Calculations on SrRh₂As₂ (I4/mmm, tetragonal) with hybrid DFT (HSE06) (remark: doubtful: it includes the strain energy of another functional's geometry) yield a formation energy of -0.97 eV atom⁻¹.

Calculations on CuInW2O8 (C2/c) with hybrid DFT (HSE06) yield a formation energy of -1.81 eV atom⁻¹.